Calculated properties

We ran r²SCAN on an O atom (bonded to 1 In, 1 Ga and 1 Zn; 2.49 Å from the defect) at interstitial H (charge -1; as a hydroxyl; nearest metals Zn at 2.6 Å, Zn at 2.7 Å, In at 2.7 Å, Ga at 3.1 Å and Ga at 3.3 Å) in amorphous InGaZnO4 (remark: not checked against measurements; a learned potential made the glass; metals trap two of the electrons, and in HSE06 such forms are almost never as stable as charge +1; includes a lasting rearrangement of the glass; without the cell's charged background, about 0.2 eV higher per unit of positive charge; with the core hole its sign may differ) and found that its initial-state O 1s binding-energy shift (relative to its element's mean in the defect-free film) is -0.05 eV and its initial-state O 1s binding-energy shift (relative to the same atom without the defect) is -0.01 eV.